DFT results

| compound | case | theory | remark | result |
|---|---|---|---|---|
| free-standing ZrO₂ slab (parent phase: polar orthorhombic Pca21, orientation: (001), cation layers: 6) | polar c axis, 1×2 supercell, 3 OH⁻ adsorbed on the positive surface and as many H⁺ on the negative surface per 53 Å² cell | r2SCAN+rVV10 | not checked against measurements; includes the effect of the field from its faces' net charge; rough, as the bare film leaves this phase | energy change from the bare film (per pair of charges put on the faces, taking up H2O, negative if favorable) -2.079 eV |
| substrate-free film comprising 5 (111) cation planes of the cubic HfO₂ crystal (P4̄3m) | 4 H₂O(ads) per side per cell, cell area 44 Å² | PBEsol on r2SCAN+rVV10 geometries | the same calculation in r2SCAN+rVV10 missed its lab check; the film left that phase as it relaxed, and what it became depends on the search; the bare film was held to its symmetry | energy change from the bare film (per H2O taken up, negative if favorable) -1.146 eV |